Computed values

Calculations on an In atom (with a share of the trapped electrons; neighbours O at 2.09, 2.18, 2.19 and 2.19 Å; nearest metal In at 2.86 Å; 2.59 Å from the defect) at interstitial H (charge -1; as a hydroxyl; nearest metals In at 2.6 Å, Zn at 2.6 Å, Ga at 3.0 Å, Ga at 3.0 Å and Ga at 3.1 Å) in amorphous InGaZnO4 of low density (5.24 g/cm³) with HSE06 ΔSCF on r2SCAN geometries (remark: not checked against measurements; a learned potential made the glass; metals trap two of the electrons, and in HSE06 such forms are almost never as stable as charge +1; without the cell's charged background, about 0.2 eV higher per unit of positive charge) yield an In 3d binding energy relative to the average for indium in the defect-free film of -0.45 eV.
With HSE06 ΔSCF on r2SCAN geometries, we obtain for an In atom (with a share of the trapped electrons; neighbours O at 2.09, 2.11 and 2.19 Å; nearest metal In at 2.81 Å; 3.85 Å from the defect) at interstitial H (charge -1; as a hydroxyl; nearest metals Zn at 2.4 Å, Ga at 2.5 Å, In at 2.6 Å, In at 2.7 Å and In at 2.8 Å) in non-crystalline In–Ga–Zn oxide with [In]:[Ga]:[Zn] = 5:1:3 (remark: not checked against measurements; a learned potential made the glass; metals trap two of the electrons, and in HSE06 such forms are almost never as stable as charge +1; without the cell's charged background, about 0.2 eV higher per unit of positive charge) an In 3d binding energy relative to the average for indium in the defect-free film of -0.42 eV.
Calculations on an In atom (neighbours O at 2.10, 2.21, 2.28, 2.37 and 2.45 Å; H at 1.84 Å; nearest metal In at 3.12 Å; 1.84 Å from the defect) at interstitial H (charge -1; as H on metal; nearest metals In at 1.8 Å, Zn at 1.9 Å, In at 2.5 Å, In at 2.8 Å and Zn at 2.8 Å) in amorphous InZnO_x (In/Zn = 1/1) with HSE06 ΔSCF on r2SCAN geometries (remark: not checked against measurements; a learned potential made the glass; usually not the lowest form at this charge; without the cell's charged background, about 0.2 eV higher per unit of positive charge) yield an In 3d binding energy relative to the average for indium in the defect-free film of 0.18 eV.
Calculations on an In atom (neighbours O at 2.11, 2.16, 2.17, 2.17 and 2.23 Å; H at 2.00 Å; nearest metal In at 3.19 Å; 2.0 Å from the defect) at an O vacancy holding two H (charge 0; as two H on metals; the missing O was bonded to 4 In; nearest metals In at 2.1 Å, In at 2.2 Å, In at 2.3 Å, In at 2.3 Å and In at 3.4 Å) in non-crystalline In–Ga–Zn oxide with [In]:[Ga]:[Zn] = 10:1:1 with HSE06 ΔSCF on r2SCAN geometries (remark: not checked against measurements; a learned potential made the glass) yield an In 3d binding energy relative to the average for indium in the defect-free film of 0.03 eV.
Calculations on an In atom (with a share of the trapped electrons; neighbours O at 2.11, 2.16, 2.24, 2.25 and 2.28 Å; nearest metal In at 2.91 Å; 2.39 Å from the defect) at an O vacancy holding one H (charge -1; as H on metal; the missing O was bonded to 3 In and 1 Ga; nearest metals In at 2.0 Å, Ga at 2.1 Å, In at 2.2 Å, In at 2.4 Å and Ga at 3.2 Å) in amorphous InGaO_x (In/Ga = 1/1) with LAK ΔSCF on r2SCAN geometries (remark: not checked against measurements; a learned potential made the glass; it may ionize in a larger cell; metals trap two of the electrons, and in HSE06 such forms are almost never as stable as charge +1; without the cell's charged background, about 0.2 eV higher per unit of positive charge) yield an In 3d binding energy relative to the average for indium in the defect-free film of -0.60 eV.
With LAK ΔSCF on r2SCAN geometries, we obtain for an In atom (neighbours O at 2.09, 2.10, 2.16, 2.18 and 2.25 Å; nearest metal In at 3.09 Å; 2.19 Å from the defect) at an O vacancy (charge +2; the missing O was bonded to 2 In and 1 Ga; nearest metals In at 2.2 Å, Ga at 2.9 Å, Zn at 3.2 Å, In at 3.4 Å and Ga at 3.8 Å) in amorphous In-Ga-Zn oxide (In:Ga:Zn = 2:1:1) (remark: not checked against measurements; a learned potential made the glass; without the cell's charged background, about 0.2 eV higher per unit of positive charge) an In 3d binding energy relative to the average for indium in the defect-free film of 0.47 eV.
With r2SCAN ΔSCF, we obtain for an In atom (with a share of the trapped electrons; neighbours O at 2.09, 2.14, 2.14 and 2.47 Å; nearest metal In at 3.04 Å; 4.18 Å from the defect) at interstitial H (charge -1; as a hydroxyl; nearest metals In at 2.3 Å, In at 2.6 Å, In at 2.7 Å, In at 2.8 Å and In at 3.0 Å) in amorphous form of In<sub>2</sub>O<sub>3</sub> (remark: not checked against measurements; a learned potential made the glass; it may ionize in a larger cell; metals trap two of the electrons, and in HSE06 such forms are almost never as stable as charge +1; includes a lasting rearrangement of the glass; without the cell's charged background, about 0.2 eV higher per unit of positive charge) an In 3d binding energy relative to the average for indium in the defect-free film of -0.41 eV.
Calculations on an In atom (with a share of the trapped electrons; neighbours O at 2.10, 2.14, 2.20 and 2.43 Å; nearest metal Zn at 2.76 Å; 3.35 Å from the defect) at an O vacancy holding one H (charge -1; as H on metal; the missing O was bonded to 1 In, 1 Ga and 2 Zn; nearest metals Zn at 1.9 Å, Zn at 1.9 Å, In at 2.5 Å, Ga at 2.9 Å and In at 3.4 Å) in non-crystalline In–Ga–Zn oxide with [In]:[Ga]:[Zn] = 1:1:2 with r2SCAN ΔSCF (remark: not checked against measurements; a learned potential made the glass; it may ionize in a larger cell; metals trap two of the electrons, and in HSE06 such forms are almost never as stable as charge +1; includes a lasting rearrangement of the glass; without the cell's charged background, about 0.2 eV higher per unit of positive charge) yield an In 3d binding energy relative to the average for indium in the defect-free film of -0.57 eV.
With LAK ΔSCF on r2SCAN geometries, we obtain for an In atom (neighbours O at 2.09, 2.13, 2.15 and 2.15 Å; H at 1.83 Å; nearest metal Ga at 3.25 Å; 1.83 Å from the defect) at an O vacancy holding one H (charge +1; as H on metal; the missing O was bonded to 2 In and 1 Ga; nearest metals Ga at 1.9 Å, In at 2.0 Å, In at 2.1 Å, Ga at 3.4 Å and In at 3.6 Å) in amorphous InGaO_x (In/Ga = 2/1) (remark: not checked against measurements; a learned potential made the glass; without the cell's charged background, about 0.2 eV higher per unit of positive charge) an In 3d binding energy relative to the average for indium in the defect-free film of 0.07 eV.
Calculations on an In atom (with a share of the trapped electrons; neighbours O at 2.13, 2.22 and 2.32 Å; nearest metal In at 2.77 Å; 4.4 Å from the defect) at interstitial H (charge -1; as a hydroxyl; nearest metals In at 2.5 Å, In at 2.7 Å, Ga at 2.8 Å, In at 2.8 Å and In at 2.9 Å) in non-crystalline In–Ga–Zn oxide with [In]:[Ga]:[Zn] = 2:2:1 with r2SCAN ΔSCF (remark: not checked against measurements; a learned potential made the glass; metals trap two of the electrons, and in HSE06 such forms are almost never as stable as charge +1; without the cell's charged background, about 0.2 eV higher per unit of positive charge) yield an In 3d binding energy relative to the average for indium in the defect-free film of -0.02 eV.
Calculations on the nearest metal to an H on metal at interstitial H (charge -1) in non-crystalline In–Ga–Zn oxide with [In]:[Ga]:[Zn] = 2:1:2 with LAK ΔSCF on r2SCAN geometries (remark: not checked against measurements; a learned potential made the glass; without the cell's charged background, about 0.2 eV higher per unit of positive charge; some sites aren't minima in HSE06; some sites include a lasting rearrangement of the glass; most sites probably have a lower form) yield an In 3d XPS binding-energy shift from the element's average in the defect-free film (mean over 4 In-occupied sites) of -0.13 eV, a minimum In 3d core-level binding-energy shift over 4 In sites (relative to the In mean in the defect-free film) of -0.47 eV and a maximum ΔE<sub>B</sub>(In 3d) over 4 In-occupied sites, referenced to the mean for In in the defect-free film of 0.19 eV.
Calculations on an In atom (bonded to 5 O at 2.09 to 2.29 Å; 3.7 Å from the defect's centre; 0.4 Å into the amorphous InGaZnO4 from the interface) at an O vacancy with added H (charge +1; 2.8 Å into the amorphous SiO2 from the interface) in a stack of amorphous SiO2 on amorphous InGaZnO4 (model 2) with r2SCAN ΔSCF on HSE06 geometries (remark: atoms' shifts narrowly missed their lab check; one small model of the interface; atoms move off their sites) yield an In 3d chemical shift from the average binding energy in the bulk-like region of the amorphous InGaZnO<sub>4</sub> in the absence of the defect of 0.98 eV.